First-principles data

- HF* → F* + H* on F-precovered Mo(110) (10.7 F atoms/nm²), surface cell area 1.12 nm²: optB88-vdW//rev-vdW-DF2 (remark: the same calculation in rev-vdW-DF2 missed its lab check on clean surfaces' barriers; the layer rearranges into a higher form than its reference, and a lower one may exist; the layer has a lower arrangement that the search missed) reverse Ea relative to isolated adsorbed products 1.68 eV